Simulation summary

Within DFT-r2SCAN, CsOsWO6 (space group No. 74) is found to have an electron effective mass along the a axis of 0.37 m0, an effective mass of electrons along the crystallographic c axis of 1.4 m0 and an electron effective mass along the b axis of 2.6 m0.

Within r2SCAN+rVV10, Ba2LaGeS5 (space group Cmc21) is found to have an ω_p of 2.32 eV, an rms band velocity at the Fermi level of 12.1 ×10⁵ m/s, an electrical resistivity times electron MFP of 109 ×10⁻¹⁶ Ω m², a minimum unscreened plasma frequency of 0.09 eV, a maximum Drude plasma frequency of 4.02 eV and a resistivity–mean free path product along the best axis of 36.6 ×10⁻¹⁶ Ω m².

Ca2HoSbO6 (space group R3) was studied in r2SCAN shifted to the HSE06 gap, where its refractive index for 589 nm light polarised normal to the c axis equals 1.89 and its refractive index n in the crystallographic c direction at λ = 589 nm equals 1.87.

BaMgPtAl (space group No. 160) was studied in DFT-r2SCAN, where its interband imaginary permittivity ε″ at 3 eV equals 5.9 and its interband imaginary permittivity ε″ at 5 eV equals 4.7.